At the LDA level, a CuInP2S6-type monolayer of CuBiP2Se6 (uniform polarization reversal at fixed lattice) (remark: not checked against measurements) shows a ΔEsw of 36.61 meV per 10-atom cell. At the r2SCAN level, a CuInP2S6-type monolayer of CuGaP2S6 (uniform polarization reversal at fixed lattice) (remark: not checked against measurements) shows a ΔEsw of 272.52 meV per 10-atom cell.